Simulation summary

Within LDA, NbPtS2Se2 [P-3m1] is found to have a formation energy of -0.72 eV per atom. CsRbSrS2O8 [R3m] (cell parameters taken from CsRbSrSe2O8) was studied in HISS, where its calculated smallest direct gap equals 8.140 eV.